Computed values

Crystal & Space group & Functional & Root mean square Fermi velocity [10⁵ m/s] & Plasma frequency along the a axis [eV] & Unscreened plasma frequency along b [eV] & ω_p (E ∥ c) [eV] \\
\hline
Gd2 Lu1 Ni9 & R3̄m & r²SCAN & 2.58 & 3.09 & 3.09 & 2.47 \\